Simulation summary

DFT-HSE06 run on a Ga vacancy near the interface of pseudomorphic Al0.25Ga0.75N on GaN(0001), 1.6 Å into the GaN from interface 2, the N face, (000-1), of GaN against Al0.25Ga0.75N, at a site bonded to 4 N (remark: one site in one model; shallow levels aren't counted; the defect moves or rebonds away from this site) finished: stable charge with the Fermi level at the VBM of GaN = 4 e, stable charge with the Fermi level at the CBM of GaN = -3 e
DFT-HSE06 run on substitutional Hf on the Mo site with an adjacent H adatom in freestanding single-layer 2H-MoSe₂ (remark: the same atoms are lower as another defect; not checked against measurements) finished: formation energy when neutral (from hcp Hf, H2 gas and bcc Mo) = -0.04 eV
r²SCAN+rVV10 run on free-standing (110)-cut membrane of rutile-structured TiO₂ (P42/mnm) comprising 6 cationic layers, 2×1 cell, bare, doped with 1 N for O and 1 F for O per 38 Å² cell, dopants in the second cation layer (remark: this method missed its lab check) finished: segregation energy from the film's middle (negative if favorable) = 0.052 eV per N
DFT-HSE06 run on Si₄O₅N₂-on-silicon system with (001) substrate orientation, added N atom (bonded to 3 Si at 1.83 to 1.87 Å; 0.8 Å into the Si from the interface) at a Si dangling bond (backed by three Si, a centre of the Pb family) with N in place of the Si (charge 0; 0.8 Å into the Si from the interface) in a stack (remark: one small model of the interface) finished: intrinsic-atomic-orbital (IAO) charge of N (ground state) = -0.98 e
LDA on r²SCAN+rVV10 geometries run on short-circuited metal-insulator-metal stack (metal: Pt(111), insulator: wurtzite Al₀.₆₇Sc₀.₃₃N(0001)), 8 cation planes thick, ordered alloy with zigzag chains of the rarer cation, fcc Pt strained to fit the film, abrupt single-domain model, with Ta in place of the metal of the electrode's first plane at its top interface (remark: not checked against measurements; an electrode reconstructed) finished: difference between the polarities in the two interfaces' mean electron barrier (polarized up minus down) = 0.26 eV, energy difference between the polarities (polarized up minus down) = 2.46 J/m²
DFT-HSE06 run on MgSe₈Zn₇ (space group F-43m, no. 216), selenium-site silicon, an ordered alloy, on the 16e site with 4 Zn neighbours at a mean 2.47 Å (remark: the host's gap may be too narrow) finished: transition level above valence band (+4/+2) = 0.37 eV, transition level below conduction band (+4/+2) = 2.13 eV, transition level above valence band (+2/0) = 0.79 eV, transition level below conduction band (+2/0) = 1.71 eV, transition level above valence band (0/-1) = 1.23 eV, transition level below conduction band (0/-1) = 1.26 eV
ωB97M-V/SMD//B3LYP-D4 run on Si–N bond cleavage in Si(NH₂)₂(OH)-NH₂ (a silicon nitride cluster model) by OH⁻ with N(CH₃)₄⁺ in aqueous solution, 3 further explicit waters, etchant at 1 mol/L, its parts already together, associative path (remark: this method missed its lab check; ωB97M-V's Si-N barriers are far below those from measured etch rates) finished: gas-phase electronic part of the Gibbs energy barrier at 25 °C = -72.2 kJ/mol, continuum solvation part of the Gibbs energy barrier at 25 °C = 64.0 kJ/mol, zero-point part of the Gibbs energy barrier at 25 °C = 14.6 kJ/mol, thermal enthalpy part of the Gibbs energy barrier at 25 °C = -3.2 kJ/mol, entropic (-TΔS) part of the Gibbs energy barrier at 25 °C = 57.7 kJ/mol
DFT-PBEsol run on bare Mo(110), band of the Mo-O stretch of O bonded to C and three Mo (the higher in wavenumber of 2 such; one mode per cell) at the reacting site before the step OMe* → H2C=O* + H* (earlier: OMe is adsorbed alone), 1.1 nm² cell finished: mean length of the stretching bonds = 2.118 Å